formula & space group & system & method & result \\
\hline
Ga3SiCN3 & Pm & N vacancy & the study of a defect (r²SCAN, against HSE06's band edges) & ΔE_f of the defect at midgap under optimal growth conditions for its formation 1.88 eV \\
CaIn2Te4 & I-4 & - & r²SCAN+rVV10 & net spin moment 0.00 μB per atom \\
ZrFe₅Si₃ & P4/mmm & double counting: fixed, kelvin: 600 & r²SCAN+DMFT at 600 K with a fixed double counting & magnetic-ion share of the DMFT DOS at the gap edge where that share is smaller (0 if gapless or if a wide band sets the gap) 0.00 % \\
ZnSe & - & face: (2 1 0) & r²SCAN+rVV10 & {210} Wulff area fraction 0.0 % \\
K2SnSe3 & P21/c & - & derived from HSE06, and from the study of self-trapping (r²SCAN, with the carrier's self-interaction removed), with any spin-orbit correction & calculated band gap (including any spin-orbit correction) minus the self-trapped hole level depth 1.52 eV \\
AgIn3As2Te2 & P-4m2 & interstitial Co & the study of a defect (r²SCAN+rVV10, against HSE06's band edges) & ΔE_f of the defect at midgap under optimal growth conditions for its formation 1.88 eV; energy to form the interstitial from its elemental reservoir at a mid-gap Fermi level 1.46 eV \\
MgMnSiO₄ olivine & - & neutral O vacancy defect (Vac(O)), O-rich & r²SCAN+U & E_f 6.11 eV \\
Rb₂Te₃O₇ & P-1 & - & r2SCAN & density ρ 4.74 g/cc; energy relative to the most stable decomposition products 36 meV/atom; cohesion energy 3.69 eV/atom \\
W₅N₆ & P6₃/mcm & (11-20) surface & r2SCAN & specific surface energy 2.80 J m⁻² \\
Ga2SiS & I-42d & (101) surface & r²SCAN+rVV10 & specific surface energy 0.95 J m⁻² \\
Sr2VO3 & P-3m1 & - & r²SCAN+U & G-modulus 73 GPa; Young's modulus 181 GPa \\
YSc3O6 & Ia-3 & - & r²SCAN+rVV10 & atomic volume 12.5 A^3/atom \\